First-principles data

LDA run on InTe [P6₃/mmc], sheet, 1 layer finished: directionally averaged hole effective mass (harmonic mean) = 3.233 m₀
r²SCAN run on WTiO₄(100) slab [I-4m2], 7.9 Å film finished: work function Φ = 4.00 eV
GGA-PBEsol run on NbTe₄(110) slab [P4/mcc], 18.7 Å film (remark: doubtful: it includes the strain energy of another functional's geometry) finished: surface energy = 0.30 J/m²
GGA-PBE run on Ga₂AlP₃(11-20) slab [P3m1], 7.8 Å film finished: surface energy = 0.78 J/m²
AM05 run on SnGeSi₆O₁₆ [Fmmm] finished: electron effective mass m* = 0.39 m₀
GGA-PBEsol run on CrFe₂Al [Fm-3m], neutral Cr-on-Fe antisite defect, 32-atom cell (remark: doubtful) finished: average DOS within approximately ±0.4 eV of the Fermi level = 0.952 states/eV per atom
SCAN run on RbCd4As3 [C2/m] finished: computed band gap = 0.00 eV
rev-vdW-DF2 run on MoVS4 [P-6m2], Sb substituting for V, 1 in 4 finished: average DOS within approximately ±0.4 eV of the Fermi level = 0.381 states/eV per atom, total spin moment m_s of the cell = 0.003 Bohr magnetons, maximum atom-resolved spin moment = 0.001 Bohr magnetons
r²SCAN run on ilmenite-type MnSnO3 [R-3], neutral O vacancy, 40-atom cell finished: total spin moment m_s of the cell = 0.000 Bohr magnetons, maximum atom-resolved spin moment = 4.168 Bohr magnetons
LDA run on Zn5S3Se2 [R3m], (11-20) surface, 3.8 Å film finished: electron affinity (EA) = 3.41 eV
MS2 run on Ca₆As₃BrCl₂ [P31m] (remark: doubtful) finished: directionally averaged hole effective mass (harmonic mean) = 1.028 m₀
rev-vdW-DF2 run on Hf3TaSe7Te [P3m1], neutral Se vacancy (site 1 of 7), 36-atom cell finished: average DOS within approximately ±0.4 eV of the Fermi level = 0.399 states/eV per atom
PBE+D3(BJ) run on In4Te2SeS [Pm], sheet, 2 layers finished: cleavage energy = 0.33 J/m²
GGA-PBEsol run on LiMg₄B₃N₆ [Im-3m] (remark: doubtful) finished: average high-frequency dielectric constant = 4.732, isotropically averaged refractive index n(λ → ∞) = 2.175
HSE run on ordered Sb₂Se₁.₅Te₁.₅(010) slab [C2/m], 8.3 Å film finished: ionization potential (IP) = 5.32 eV
GGA-PBEsol run on Mn₃CuC [R-3m] finished: a-axis lattice constant = 5.350 angstrom, c-axis length = 6.546 angstrom, density ρ = 7.381 g/cm3, ⟨d_NN⟩ = 2.047 angstrom, average bond length from C to its 6 closest atoms = 1.891 angstrom
LDA run on ScCu₂N₂Cl [P-6m2] (remark: doubtful: the average over energy may be far from the value at the Fermi level itself, and can even change the other way) finished: average DOS within approximately ±0.4 eV of the Fermi level = 0.773 states/eV per atom
GGA-PBEsol run on Na₃Cr₃GeO₈ [P2/m], neutral Cr-site vacancy (site 2 of 2), 30-atom cell finished: total spin moment m_s of the cell = 4 Bohr magnetons, maximum atom-resolved spin moment = 2.156 Bohr magnetons
PW91 run on TaC, (11-20) film, about 8 Å thick, with Nb for the outermost Ta finished: work function Φ = 3.77 eV
r²SCAN run on SrTiO₃ [Pm], neutral O interstitial, 30-atom cell finished: computed width of the largest electronic gap close to E_F = 2.303 eV, computed energy separation between the highest filled and lowest empty states = 2.303 eV; vs expt.: undoped SrTiO3 (perovskite): band gap = 3.2 eV (indirect, approximate)
LDA run on MnPS₃ [C2/m], sheet, 2 layers (remark: not the ground state) finished: magnetic moment = 0.97 μB per atom
LDA run on 3R-NbSe₂ finished: average DOS within approximately ±0.2 eV of the Fermi level = 0.892 states/eV per atom, average Fermi velocity = 2.574 10⁵ m/s
PET-OMAD-S+D3(BJ) (machine-learned potential) run on ordered SiSe₁.₅S₀.₅ [Cm] finished: Voigt–Reuss–Hill shear modulus = 9.83 GPa, VRH Young's modulus = 25.23 GPa, Γ-point frequency of the computational cell's topmost phonon branch = 548.1 cm-1, mixing energy relative to SiSe₂ and SiS₂ in the Ibam structure = 5.245 meV atom⁻¹, VRH Poisson's ratio = 0.282
GGA-PBE run on alpha-BiFeO₃, Cd incorporated on the Bi sublattice, 1 in 6 finished: total spin moment m_s of the cell = 1 Bohr magnetons, maximum atom-resolved spin moment = 3.519 Bohr magnetons
PET-MAD-S 1.6 (machine-learned potential) run on Sn2Ge3S2Te3 [Cm] finished: formation energy = -0.19 eV atom⁻¹
LDA run on GeSb2STe3 [R3m] (remark: doubtful: the gap is so narrow that the bands may be inverted) finished: electron effective mass m* = 0.14 m₀
GGA-PBE run on Au2CdInSn [P-6m2], Ag substituting for In (site 2 of 2), 25% Ag finished: average DOS within approximately ±0.4 eV of the Fermi level = 0.385 states/eV per atom
r²SCAN run on CoSBr, sheet finished: ionization potential (IP) = 6.08 eV
LDA run on Hg₇S₂Te₅ [Cm] finished: average volume per atom = 30.8 Å³ per atom
r²SCAN+rVV10 run on InAl4P3As2 [R3m] finished: computed band gap = 1.59 eV
GGA-PBE run on ZnSnO₃ [R32], neutral Zn-site vacancy, 40-atom cell finished: total spin moment m_s of the cell = 2 Bohr magnetons, maximum atom-resolved spin moment = 0.258 Bohr magnetons
SCAN run on Li2RhGa [F-43m], Au substituting for Rh, 1 in 8 (remark: doubtful: it includes the strain energy of another functional's geometry) finished: energy of substitution = -0.34 eV